Calculated properties

- CCu2Sc2 in R-3m, rhombohedral, lattice fixed to that of Sc2Ag2C: r2SCAN+D3(BJ)+SOC calculated band gap 0.00 eV
- ClCs4I4K in Immm, orthorhombic: DFT-r2SCAN me* 0.37 mₑ